Simulation summary

atomic O adsorbed on Mo(321) precovered with 1.2 PhEt per nm², 1.67 nm² cell, PhEt: ethylbenzene; optB88-vdW//rev-vdW-DF2 (remark: the same calculation in rev-vdW-DF2 missed its lab check on clean surfaces; the clean surface's cell may differ in width); change in adsorption energy relative to the clean surface (positive = weaker binding): -0.12 eV
a-Al2O3 with 7.2 surface OH sites per nm², band of the Al-O stretch of OH bonded to Al (mixed with the antisymmetric Al-O stretch of OH bonded to three Al; the 3rd highest in wavenumber of 3 such; one mode per cell), 1.1 nm² supercell; rev-vdW-DF2 (remark: not checked against measurements; one small patch, and a learned potential made the glass; less sure, as it couples to atoms that were held); per-cell infrared absorption intensity for light polarized normal to the surface: 61 km/mol
otherwise clean Si(001)-2×1, reaction F* + H* → HF(g) (recombinative desorption) at neighbouring atoms of two dimers in one row (Si-F and Ge-H), 2.36 nm² cell; r2SCAN+rVV10 (remark: the reference surface relaxed to a lower form); TS bond length of the new F-H bond: 1.12 Å; TS bond length of the scissile Ge-H bond: 2.00 Å; TS bond length of the scissile Si-F bond: 1.90 Å; saddle-point imaginary-mode frequency (lower bound): 556 cm⁻¹
amorphous Ga-Zn-O with Ga:Zn = 1:2, O atom (bonded to 1 Ga and 2 Zn; 3.41 Å from the defect) at interstitial H (charge -1; as a hydroxyl; nearest metals Ga at 2.5 Å, Zn at 2.6 Å, Ga at 2.7 Å, Zn at 2.7 Å and Zn at 2.7 Å); r2SCAN meta-GGA (remark: not checked against measurements; a learned potential made the glass; metals trap two of the electrons, and in HSE06 such forms are almost never as stable as charge +1; without the cell's charged background, about 0.2 eV higher per unit of positive charge; with the core hole its sign may differ); O 1s binding energy shift without final-state effects, relative to the O average in the defect-free film: -0.13 eV; initial-state O 1s core-level binding energy shift relative to the same atom in the defect-free structure: -0.12 eV
m-HfO2, defect pair of a copper interstitial and substitutional scandium on the hafnium site, net spin moment: 0 μB for charge 0, 1 μB for charge -1, metastable defect configuration for charge 0; DD-r2SCAN (remark: one charge is never the lowest (negative U); the host also self-traps holes; such values missed their lab check); vertical transition energy for radiative hole capture, initial charge state -1: 4.34 eV
low quartz (SiO2), defect pair of substitutional magnesium on the silicon site and substitutional hafnium on the silicon site, charge -1, spin 1/2, about C1 symmetry, nucleus: Si with 4 O at 1.61 to 1.65 Å, 4.15 Å from the atom with the most spin; HSE06 hybrid DFT (remark: HSE06, which gave the structure, may spread the hole too far; the isotropic part lacks core polarization); smallest-magnitude principal value of the ²⁹Si hyperfine tensor: 0.47 MHz; ²⁹Si hyperfine parameter A2 (principal values ordered by magnitude): 1.06 MHz; ²⁹Si principal hyperfine coupling constant of largest magnitude: 1.07 MHz
amorphous indium gallium zinc oxide with an atomic ratio of In:Ga:Zn = 10:1:1, O atom (bonded to 4 In; 3.32 Å from the defect) at interstitial H (charge -1; as a hydroxyl; nearest metals In at 2.7 Å, In at 2.8 Å, In at 2.8 Å, In at 3.0 Å and In at 3.0 Å); r2SCAN meta-GGA (remark: not checked against measurements; a learned potential made the glass; metals trap two of the electrons, and in HSE06 such forms are almost never as stable as charge +1; includes a lasting rearrangement of the glass; without the cell's charged background, about 0.2 eV higher per unit of positive charge; with the core hole its sign may differ); O 1s binding energy shift without final-state effects, relative to the O average in the defect-free film: -0.08 eV; initial-state O 1s core-level binding energy shift relative to the same atom in the defect-free structure: -0.38 eV
the reaction Hf(N(CH3)2)3(NH2)* + H* → Hf(N(CH3)2)2(NH2)* + HN(CH3)2* on Hf/N-terminated HfN(100); r2SCAN+rVV10//rev-vdW-DF2 (remark: the same calculation in rev-vdW-DF2 missed its lab check; a much lower path may exist); E_act vs. separately adsorbed reactants: 2.65 eV